Calculated properties

We ran r²SCAN on Sc2PdSi (Amm2) and found that its plasma frequency is 3.40 eV, its rms Fermi velocity is 4.16 ×10⁵ m/s, its resistivity times mean free path is 19.1 ×10⁻¹⁶ Ω m², its lowest plasma frequency is 1.73 eV, its highest plasma frequency is 5.22 eV and its resistivity times mean free path along best axis is 8.89 ×10⁻¹⁶ Ω m².
We ran r²SCAN on Sc2CrMn3 (P6_3/mmc) and found that its plasma frequency is 1.27 eV, its rms Fermi velocity is 1.04 ×10⁵ m/s, its resistivity times mean free path is 35.6 ×10⁻¹⁶ Ω m², its lowest plasma frequency is 1.15 eV, its highest plasma frequency is 1.32 eV and its resistivity times mean free path along best axis is 35.2 ×10⁻¹⁶ Ω m².
We ran r²SCAN on RbNi4As3 (P4/mmm) and found that its plasma frequency is 4.05 eV, its rms Fermi velocity is 4.42 ×10⁵ m/s, its resistivity times mean free path is 13.6 ×10⁻¹⁶ Ω m², its lowest plasma frequency is 0.71 eV, its highest plasma frequency is 4.94 eV and its resistivity times mean free path along best axis is 9.14 ×10⁻¹⁶ Ω m².
When Cr2GeTe6 (P-31m) is calculated with r2SCAN+rVV10, the plasma frequency is 2.46 eV, the rms Fermi velocity is 3.57 ×10⁵ m/s, the resistivity times mean free path is 31.3 ×10⁻¹⁶ Ω m², the lowest plasma frequency is 2.42 eV, the highest plasma frequency is 2.49 eV and the resistivity times mean free path along best axis is 30.3 ×10⁻¹⁶ Ω m².
When Sr2Pt2Sn3 (C2/m) is calculated with r²SCAN, the plasma frequency is 3.92 eV, the rms Fermi velocity is 5.55 ×10⁵ m/s, the resistivity times mean free path is 19.5 ×10⁻¹⁶ Ω m², the lowest plasma frequency is 3.30 eV, the highest plasma frequency is 4.41 eV and the resistivity times mean free path along best axis is 15.6 ×10⁻¹⁶ Ω m².
We ran r²SCAN on Chevrel-phase BaMo6Se8 and found that its plasma frequency is 1.05 eV, its rms Fermi velocity is 1.38 ×10⁵ m/s, its resistivity times mean free path is 69.6 ×10⁻¹⁶ Ω m², its lowest plasma frequency is 1.02 eV, its highest plasma frequency is 1.12 eV and its resistivity times mean free path along best axis is 67.6 ×10⁻¹⁶ Ω m².
We ran r²SCAN on HfGa2Ge (I4/mmm) and found that its plasma frequency is 6.49 eV, its rms Fermi velocity is 6.91 ×10⁵ m/s, its resistivity times mean free path is 8.82 ×10⁻¹⁶ Ω m², its lowest plasma frequency is 6.24 eV, its highest plasma frequency is 6.96 eV and its resistivity times mean free path along best axis is 7.32 ×10⁻¹⁶ Ω m².
We ran r²SCAN on Ba4SrBi3O12 (C2/m) and found that its plasma frequency is 1.83 eV, its rms Fermi velocity is 6.06 ×10⁵ m/s, its resistivity times mean free path is 89.0 ×10⁻¹⁶ Ω m², its lowest plasma frequency is 0.12 eV, its highest plasma frequency is 2.29 eV and its resistivity times mean free path along best axis is 57.3 ×10⁻¹⁶ Ω m².
When Zr4MnNiP2 (Pm) is calculated with r²SCAN, the plasma frequency is 2.28 eV, the rms Fermi velocity is 2.71 ×10⁵ m/s, the resistivity times mean free path is 27.8 ×10⁻¹⁶ Ω m², the lowest plasma frequency is 1.32 eV, the highest plasma frequency is 3.02 eV and the resistivity times mean free path along best axis is 16.9 ×10⁻¹⁶ Ω m².
We ran r²SCAN on Pt5GaAl2 (Pbam) and found that its plasma frequency is 3.78 eV, its rms Fermi velocity is 5.03 ×10⁵ m/s, its resistivity times mean free path is 19.2 ×10⁻¹⁶ Ω m², its lowest plasma frequency is 3.37 eV, its highest plasma frequency is 4.38 eV and its resistivity times mean free path along best axis is 15.6 ×10⁻¹⁶ Ω m².
When La3Cu2Au3 (Cmcm) is calculated with r²SCAN, the plasma frequency is 2.95 eV, the rms Fermi velocity is 3.28 ×10⁵ m/s, the resistivity times mean free path is 20.0 ×10⁻¹⁶ Ω m², the lowest plasma frequency is 2.41 eV, the highest plasma frequency is 3.62 eV and the resistivity times mean free path along best axis is 14.1 ×10⁻¹⁶ Ω m².
We ran r²SCAN on LaNi9Ge2 (I4_1/amd) and found that its plasma frequency is 2.56 eV, its rms Fermi velocity is 2.40 ×10⁵ m/s, its resistivity times mean free path is 20.1 ×10⁻¹⁶ Ω m², its lowest plasma frequency is 2.05 eV, its highest plasma frequency is 3.36 eV and its resistivity times mean free path along best axis is 12.9 ×10⁻¹⁶ Ω m².
When ordered Sc7Hf0.5Zr0.5 (Amm2) is calculated with r²SCAN, the plasma frequency is 2.12 eV, the rms Fermi velocity is 2.24 ×10⁵ m/s, the resistivity times mean free path is 26.8 ×10⁻¹⁶ Ω m², the lowest plasma frequency is 1.98 eV, the highest plasma frequency is 2.23 eV and the resistivity times mean free path along best axis is 24.6 ×10⁻¹⁶ Ω m².
When La4AsPS2 (P2/m) is calculated with r2SCAN+rVV10, the plasma frequency is 4.13 eV, the rms Fermi velocity is 7.01 ×10⁵ m/s, the resistivity times mean free path is 20.8 ×10⁻¹⁶ Ω m², the lowest plasma frequency is 3.96 eV, the highest plasma frequency is 4.32 eV and the resistivity times mean free path along best axis is 19.3 ×10⁻¹⁶ Ω m².
When GaZr6N4 (Cmcm) is calculated with r²SCAN, the plasma frequency is 3.51 eV, the rms Fermi velocity is 3.93 ×10⁵ m/s, the resistivity times mean free path is 17.2 ×10⁻¹⁶ Ω m², the lowest plasma frequency is 2.59 eV, the highest plasma frequency is 4.15 eV and the resistivity times mean free path along best axis is 12.7 ×10⁻¹⁶ Ω m².
We ran r²SCAN on YAu2Zn (Pnma) and found that its plasma frequency is 4.15 eV, its rms Fermi velocity is 4.83 ×10⁵ m/s, its resistivity times mean free path is 14.7 ×10⁻¹⁶ Ω m², its lowest plasma frequency is 2.97 eV, its highest plasma frequency is 4.77 eV and its resistivity times mean free path along best axis is 11.3 ×10⁻¹⁶ Ω m².
When V12CoAl3 (Pmmm) is calculated with r²SCAN, the plasma frequency is 2.32 eV, the rms Fermi velocity is 1.52 ×10⁵ m/s, the resistivity times mean free path is 14.8 ×10⁻¹⁶ Ω m², the lowest plasma frequency is 2.00 eV, the highest plasma frequency is 2.49 eV and the resistivity times mean free path along best axis is 13.2 ×10⁻¹⁶ Ω m².
When RbPdNp2S4 (Cmcm) is calculated with r²SCAN, the plasma frequency is 0.74 eV, the rms Fermi velocity is 1.59 ×10⁵ m/s, the resistivity times mean free path is 159 ×10⁻¹⁶ Ω m², the lowest plasma frequency is 0.21 eV, the highest plasma frequency is 0.93 eV and the resistivity times mean free path along best axis is 111 ×10⁻¹⁶ Ω m².
We ran r²SCAN on BiMg2IrO8 (Cmmm) and found that its plasma frequency is 0.91 eV, its rms Fermi velocity is 1.54 ×10⁵ m/s, its resistivity times mean free path is 97.0 ×10⁻¹⁶ Ω m², its lowest plasma frequency is 0.73 eV, its highest plasma frequency is 0.99 eV and its resistivity times mean free path along best axis is 80.9 ×10⁻¹⁶ Ω m².
We ran r²SCAN on Y2Ir5InSi2 (P4/mbm) and found that its plasma frequency is 3.88 eV, its rms Fermi velocity is 5.65 ×10⁵ m/s, its resistivity times mean free path is 20.0 ×10⁻¹⁶ Ω m², its lowest plasma frequency is 1.77 eV, its highest plasma frequency is 6.23 eV and its resistivity times mean free path along best axis is 8.15 ×10⁻¹⁶ Ω m².
We ran r²SCAN on YPt2B (P6222) and found that its plasma frequency is 1.62 eV, its rms Fermi velocity is 2.73 ×10⁵ m/s, its resistivity times mean free path is 63.3 ×10⁻¹⁶ Ω m², its lowest plasma frequency is 1.26 eV, its highest plasma frequency is 2.16 eV and its resistivity times mean free path along best axis is 44.2 ×10⁻¹⁶ Ω m².
We ran r²SCAN on La2Ni5Ga4 (Fmmm) and found that its plasma frequency is 3.19 eV, its rms Fermi velocity is 3.23 ×10⁵ m/s, its resistivity times mean free path is 16.7 ×10⁻¹⁶ Ω m², its lowest plasma frequency is 2.75 eV, its highest plasma frequency is 3.61 eV and its resistivity times mean free path along best axis is 14.2 ×10⁻¹⁶ Ω m².
When Ba2CaBiO5 (Cmc2_1) is calculated with r²SCAN, the plasma frequency is 1.62 eV, the rms Fermi velocity is 4.19 ×10⁵ m/s, the resistivity times mean free path is 78.4 ×10⁻¹⁶ Ω m², the lowest plasma frequency is 0.37 eV, the highest plasma frequency is 2.75 eV and the resistivity times mean free path along best axis is 27.2 ×10⁻¹⁶ Ω m².
When Mg2Ag2Zn15 (R-3m) is calculated with r²SCAN, the plasma frequency is 5.64 eV, the rms Fermi velocity is 8.51 ×10⁵ m/s, the resistivity times mean free path is 14.3 ×10⁻¹⁶ Ω m², the lowest plasma frequency is 5.54 eV, the highest plasma frequency is 5.82 eV and the resistivity times mean free path along best axis is 13.6 ×10⁻¹⁶ Ω m².